Calculated properties

* Cu [Fm3̄m, No. 225], Al-F pair (Al on Cu's site and F on Cu's site), 108-site supercell, 2.97 Å apart, on lattice sites 2.53 Å apart, sharing no host neighbours: PBEsol on rescaled r2SCAN geometries (remark: the same calculation in r2SCAN missed its lab check on indium's pairs in Cu and Ag) E_bind (> 0 attractive, < 0 repulsive) 0.044 eV
* single tin adatom on suspended monolayer HfS₂ (1T polytype) without defects: HSE06+rVV10 on r2SCAN+rVV10 geometries (remark: the same calculation in r2SCAN+rVV10 missed its lab check; may not be converged) binding energy at the most stable site, relative to the free atom (positive = bound) 1.88 eV, energy at the top of the pass-through barrier, relative to the atom far from the sheet 2.27 eV
* one Nb atom on free-standing monolayer 1H-WS2 with one S vacancy in the upper face: HSE06+rVV10 on r2SCAN+rVV10 geometries (remark: the same calculation in r2SCAN+rVV10 missed its lab check) binding energy at the most stable site, relative to the free atom (positive = bound) 5.48 eV, energy at the top of the pass-through barrier, relative to the atom far from the sheet -0.52 eV, relative energy of the deepest site (zero: adatom on pristine sheet) -3.38 eV, transition-state energy of through-layer migration, adatom on the pristine layer as reference 1.58 eV
* single Ta atom on free-standing ML 1T-PtSe₂ with a top-bottom Se vacancy pair at the shortest possible separation: r2SCAN+rVV10 (remark: this method missed its lab check; may not be converged; a lower state that displaces an atom of the sheet isn't counted) binding energy at the most stable site, relative to the free atom (positive = bound) 8.38 eV, most favorable site energy measured from bulk tantalum -0.07 eV
* lone ruthenium adatom on suspended monolayer 1H-WSe₂ with one W vacancy and its entire first Se coordination shell of six atoms also vacant: HSE06+rVV10 on r2SCAN+rVV10 geometries (remark: the same calculation in r2SCAN+rVV10 missed its lab check; the empty opening is metastable) binding energy at the most stable site, relative to the free atom (positive = bound) 6.40 eV, relative energy of the deepest site (zero: adatom on pristine sheet) -4.46 eV
* Al [Fm3̄m, No. 225], W-O pair (W on Al's site and interstitial O), 3.44 Å pair in a 108-site cell, 2 host atoms common to both first shells, O–Al coordination number 4: r2SCAN (remark: not checked against measurements; may not be converged with the k-mesh) E_bind (> 0 attractive, < 0 repulsive) 0.012 eV
* one Zn atom on free-standing monolayer 1T-PtSe2 with two Se vacancies, one in each face and as close as they can be: RPBE on r2SCAN+rVV10 geometries (remark: the same calculation in r2SCAN+rVV10 missed its lab check) binding energy at the most stable site, relative to the free atom (positive = bound) 0.96 eV, energy at the top of the pass-through barrier, relative to the atom far from the sheet -0.29 eV, relative energy of the deepest site (zero: adatom on pristine sheet) -1.43 eV, transition-state energy of through-layer migration, adatom on the pristine layer as reference -0.77 eV
* one Pt atom on free-standing pristine monolayer 1H-MoS2, at 2% biaxial tension: rev-vdW-DF2 on r2SCAN+rVV10 geometries (remark: the same calculation in r2SCAN+rVV10 missed its lab check) binding energy at the most stable site, relative to the free atom (positive = bound) 3.23 eV, energy at the top of the pass-through barrier, relative to the atom far from the sheet 0.02 eV
* single Mn atom on freestanding pristine graphene: r2SCAN+rVV10 (remark: this method missed its lab check; may not be converged) binding energy at the most stable site, relative to the free atom (positive = bound) 0.41 eV, energy at the top of the pass-through barrier, relative to the atom far from the sheet 7.86 eV, most favorable site energy measured from bulk manganese 3.04 eV, saddle-point energy for Mn permeation through the sheet, relative to bulk Mn 11.32 eV
* one Pd adatom on free-standing monolayer 1H-MoS₂ with one Mo replaced by Nb: RPBE on r2SCAN+rVV10 geometries (remark: the same calculation in r2SCAN+rVV10 missed its lab check) binding energy at the most stable site, relative to the free atom (positive = bound) 1.92 eV, energy at the top of the pass-through barrier, relative to the atom far from the sheet 3.56 eV, relative energy of the deepest site (zero: adatom on pristine sheet) -0.40 eV, transition-state energy of through-layer migration, adatom on the pristine layer as reference 5.08 eV
* isolated Ag atom on suspended defect-free single-layer 2H-WSe₂, strained 2% biaxially in tension: RPBE on r2SCAN+rVV10 geometries (remark: the same calculation in r2SCAN+rVV10 missed its lab check) binding energy at the most stable site, relative to the free atom (positive = bound) 0.07 eV, energy at the top of the pass-through barrier, relative to the atom far from the sheet 3.90 eV
* Fe adatom on free-standing 1H-TaS₂ monolayer with a Ta monovacancy: rev-vdW-DF2 (remark: the same calculation in r2SCAN+rVV10 missed its lab check) binding energy at the most stable site, relative to the free atom (positive = bound) 8.80 eV, most favorable site energy measured from bulk iron -3.77 eV, relative energy of the deepest site (zero: adatom on pristine sheet) -4.47 eV
* one Nb atom on free-standing graphene with a divacancy whose 4 rim atoms each carry one H: r2SCAN+rVV10 (remark: this method missed its lab check; a lower state that displaces an atom of the sheet isn't counted) binding energy at the most stable site, relative to the free atom (positive = bound) 2.96 eV, most favorable site energy measured from bulk niobium 3.80 eV, relative energy of the deepest site (zero: adatom on pristine sheet) -1.72 eV
* single Ir atom on a freestanding h-BN sheet, one layer thick, with one B atom removed: HSE06+rVV10 on r2SCAN+rVV10 geometries (remark: the same calculation in r2SCAN+rVV10 missed its lab check) binding energy at the most stable site, relative to the free atom (positive = bound) 9.48 eV, energy at the top of the pass-through barrier, relative to the atom far from the sheet -7.18 eV, relative energy of the deepest site (zero: adatom on pristine sheet) -8.58 eV, transition-state energy of through-layer migration, adatom on the pristine layer as reference -6.28 eV
* single Mo atom on freestanding 1H-WS₂ monolayer with two adjacent S column vacancies (four S atoms missing): HSE06+rVV10 on r2SCAN+rVV10 geometries (remark: the same calculation in r2SCAN+rVV10 missed its lab check) binding energy at the most stable site, relative to the free atom (positive = bound) 4.12 eV, energy at the top of the pass-through barrier, relative to the atom far from the sheet -2.02 eV, relative energy of the deepest site (zero: adatom on pristine sheet) -3.33 eV, transition-state energy of through-layer migration, adatom on the pristine layer as reference -1.23 eV
* single hafnium adatom on suspended monolayer HfS₂ (1T polytype) without defects: rev-vdW-DF2 on r2SCAN+rVV10 geometries (remark: the same calculation in r2SCAN+rVV10 missed its lab check; may not be converged) binding energy at the most stable site, relative to the free atom (positive = bound) 4.92 eV, energy at the top of the pass-through barrier, relative to the atom far from the sheet -2.54 eV
* Pd on free-standing pristine 1L h-BN under +4% biaxial strain (tensile): rev-vdW-DF2 on r2SCAN+rVV10 geometries (remark: the same calculation in r2SCAN+rVV10 missed its lab check) binding energy at the most stable site, relative to the free atom (positive = bound) 1.31 eV, energy at the top of the pass-through barrier, relative to the atom far from the sheet 4.70 eV
* one Bi atom on a substrate-free 1T-ZrS₂ single layer with an isolated S vacancy in the upper atomic plane of S: r2SCAN+rVV10 (remark: this method missed its lab check; may not be converged) binding energy at the most stable site, relative to the free atom (positive = bound) 2.61 eV, energy at the top of the pass-through barrier, relative to the atom far from the sheet 1.33 eV, most favorable site energy measured from bulk bismuth -0.06 eV, saddle-point energy for Bi permeation through the sheet, relative to bulk Bi 3.87 eV, relative energy of the deepest site (zero: adatom on pristine sheet) -2.16 eV, transition-state energy of through-layer migration, adatom on the pristine layer as reference 1.77 eV
* single Mo atom on free-standing ML 1T-SnS₂ with a top-bottom S vacancy pair at the shortest possible separation: rev-vdW-DF2 on r2SCAN+rVV10 geometries (remark: the same calculation in r2SCAN+rVV10 missed its lab check; a lower state that displaces an atom of the sheet isn't counted) binding energy at the most stable site, relative to the free atom (positive = bound) 5.62 eV, relative energy of the deepest site (zero: adatom on pristine sheet) -0.88 eV
* Mn adatom on free-standing h-BN monolayer containing a four-atom nanopore (one N and its three nearest neighbours) with O in place of its 6 rim atoms: rev-vdW-DF2 on r2SCAN+rVV10 geometries (remark: the same calculation in r2SCAN+rVV10 missed its lab check) binding energy at the most stable site, relative to the free atom (positive = bound) 0.23 eV, relative energy of the deepest site (zero: adatom on pristine sheet) -0.06 eV
* one Pd atom on free-standing graphene with a single C vacancy: rev-vdW-DF2 on r2SCAN+rVV10 geometries (remark: the same calculation in r2SCAN+rVV10 missed its lab check) binding energy at the most stable site, relative to the free atom (positive = bound) 5.40 eV, energy at the top of the pass-through barrier, relative to the atom far from the sheet -2.13 eV, relative energy of the deepest site (zero: adatom on pristine sheet) -4.10 eV, transition-state energy of through-layer migration, adatom on the pristine layer as reference -0.82 eV
* one Rh atom on free-standing pristine monolayer 1H-MoS2, at 6% biaxial tension: RPBE on r2SCAN+rVV10 geometries (remark: the same calculation in r2SCAN+rVV10 missed its lab check) binding energy at the most stable site, relative to the free atom (positive = bound) 2.50 eV, energy at the top of the pass-through barrier, relative to the atom far from the sheet -1.28 eV
* Li adatom on a free-standing 1H-MoS₂ monolayer with a V_S2 column vacancy (top and bottom S of the same column missing): HSE06+rVV10 on r2SCAN+rVV10 geometries (remark: the same calculation in r2SCAN+rVV10 missed its lab check) binding energy at the most stable site, relative to the free atom (positive = bound) 2.81 eV, relative energy of the deepest site (zero: adatom on pristine sheet) -0.88 eV
* one bismuth atom on free-standing graphene with a six-atom hole (one ring) whose 6 rim atoms each carry one hydrogen atom: r2SCAN+rVV10 (remark: this method missed its lab check) binding energy at the most stable site, relative to the free atom (positive = bound) 0.27 eV, energy at the top of the pass-through barrier, relative to the atom far from the sheet 1.68 eV, most favorable site energy measured from bulk bismuth 2.28 eV, saddle-point energy for Bi permeation through the sheet, relative to bulk Bi 4.23 eV, relative energy of the deepest site (zero: adatom on pristine sheet) -0.09 eV, transition-state energy of through-layer migration, adatom on the pristine layer as reference 1.86 eV
* one W atom on free-standing monolayer 1H-TaS2 with one S vacancy in the upper face: rev-vdW-DF2 (remark: the same calculation in r2SCAN+rVV10 missed its lab check) binding energy at the most stable site, relative to the free atom (positive = bound) 6.12 eV, energy at the top of the pass-through barrier, relative to the atom far from the sheet -4.20 eV, most favorable site energy measured from bulk tungsten 2.61 eV, saddle-point energy for W permeation through the sheet, relative to bulk W 4.53 eV, relative energy of the deepest site (zero: adatom on pristine sheet) 0.14 eV, transition-state energy of through-layer migration, adatom on the pristine layer as reference 2.06 eV
* one zinc atom on an unsupported hexagonal BN monolayer with a 21.8° tilt boundary of five- and seven-membered rings, with N-N bonds: HSE06+rVV10 on r2SCAN+rVV10 geometries (remark: the same calculation in r2SCAN+rVV10 missed its lab check) binding energy at the most stable site, relative to the free atom (positive = bound) 0.18 eV, energy at the top of the pass-through barrier, relative to the atom far from the sheet 3.13 eV, relative energy of the deepest site (zero: adatom on pristine sheet) -0.04 eV, transition-state energy of through-layer migration, adatom on the pristine layer as reference 3.27 eV
* one W atom on unsupported monolayer h-BN with a four-atom pore (one B and its three neighbours missing): r2SCAN+rVV10 (remark: this method missed its lab check) binding energy at the most stable site, relative to the free atom (positive = bound) 3.46 eV, most favorable site energy measured from bulk tungsten 4.90 eV, relative energy of the deepest site (zero: adatom on pristine sheet) -3.12 eV
* lone bismuth adatom on suspended monolayer 1H-MoSe₂ with one Mo vacancy and its entire first Se coordination shell of six atoms also vacant: rev-vdW-DF2 on r2SCAN+rVV10 geometries (remark: the same calculation in r2SCAN+rVV10 missed its lab check; the empty opening is metastable) binding energy at the most stable site, relative to the free atom (positive = bound) 6.12 eV, relative energy of the deepest site (zero: adatom on pristine sheet) -5.72 eV
* one Ga atom on free-standing pristine monolayer 1H-MoS2: rev-vdW-DF2 on r2SCAN+rVV10 geometries (remark: the same calculation in r2SCAN+rVV10 missed its lab check) binding energy at the most stable site, relative to the free atom (positive = bound) 1.31 eV, energy at the top of the pass-through barrier, relative to the atom far from the sheet 3.93 eV
* Bi single atom on a free-standing 1H-TaS₂ monolayer with a single O-for-S substitution in the top S layer: RPBE on rev-vdW-DF2 geometries (remark: the same calculation in r2SCAN+rVV10 missed its lab check; a site away from the opening is lower) binding energy at the most stable site, relative to the free atom (positive = bound) 1.46 eV, relative energy of the deepest site (zero: adatom on pristine sheet) -0.02 eV
* single Ir atom on freestanding 1H-MoS₂ monolayer with two adjacent S column vacancies (four S atoms missing): rev-vdW-DF2 on r2SCAN+rVV10 geometries (remark: the same calculation in r2SCAN+rVV10 missed its lab check) binding energy at the most stable site, relative to the free atom (positive = bound) 5.97 eV, energy at the top of the pass-through barrier, relative to the atom far from the sheet -5.27 eV, relative energy of the deepest site (zero: adatom on pristine sheet) -2.52 eV, transition-state energy of through-layer migration, adatom on the pristine layer as reference -1.81 eV
* one Mo atom on unsupported 1H-MoS₂ monolayer at 4% biaxial tensile strain with a closest pair of S vacancies split between the two faces: r2SCAN+rVV10 (remark: this method missed its lab check) binding energy at the most stable site, relative to the free atom (positive = bound) 4.66 eV, energy at the top of the pass-through barrier, relative to the atom far from the sheet -3.29 eV, most favorable site energy measured from bulk molybdenum 1.33 eV, saddle-point energy for Mo permeation through the sheet, relative to bulk Mo 2.70 eV, relative energy of the deepest site (zero: adatom on pristine sheet) -2.98 eV, transition-state energy of through-layer migration, adatom on the pristine layer as reference -1.61 eV